Computed values

Compound; Symmetry; Functional; Result
Lu2YZrN4; P4/mmm; DFT (r2SCAN); volume per atom 13 Å3/atom
MgCrO2; Pmna; r2SCAN+U; calculated minimum vertical gap between the valence and conduction bands 2.46 eV